Simulation summary

Sc6ReO12 (space group R-3, No. 148), (10-11) surface, thickness t = 11.7 Å by r2SCAN meta-GGA => γ_surf 1.47 J m⁻²
CsGaCl3 (space group P-1, No. 2), (010) surface, thickness t = 13.3 Å by r2SCAN meta-GGA (remark: doubtful: it includes the strain energy of another functional's geometry) => γ_surf 0.12 J m⁻²